Computed values

AgAsO3 (space group C2/m) by DFT (PBEsol) => lattice constant a 5.010 Å, lattice constant b 8.505 Å, lattice constant c 6.143 Å, density 6.308 g/cm³, mean distance to the nearest neighbour 1.937 Å, β of the conventional cell 111.8 °
Ruddlesden-Popper ZrBa2O4, Ge dopant on an O site (Ge_{O}) (next to 1 Zr), 1 of 20 replaced by r2SCAN meta-GGA => lattice constant a 4.217 Å, lattice constant c 13.90 Å, mean distance from the doped site to its nearest neighbour 2.809 Å, change in volume per atom 4.229 %